Computed values

[r²SCAN on r²SCAN+rVV10 geometries] free-standing (-111) slab of monoclinic (P21/c) HfO2 with 6 cation layers, magnesium doping in the innermost layers, 1 Mg in place of Hf plus 1 O vacancy per 44 Å², bare surfaces (remark: not checked against measurements): solution energy (taking up rock-salt MgO and giving off monoclinic HfO2) = 2.05 eV per Mg, abs. change in face-to-face E_vac offset (doped vs. undoped) = 0.20 eV
[LDA on r²SCAN+rVV10 geometries] 8-cation-layer α-Al2O3(10-10) slab (corundum, R-3c) in vacuum, indexed on a 4.8 × 4.8 × 13.0 Å cell, 2×1 cell, bare, doped with 2 Mg for Al and 1 O vacancy per 123 Å² cell, dopants in the second cation layer (remark: not checked against measurements; includes a move of the O vacancy to the surface): solution energy (taking up rock-salt MgO and giving off corundum) = 0.360 eV per Mg, doping-induced shift of the dopant-side vacuum level relative to the far-side vacuum level = 0.10 eV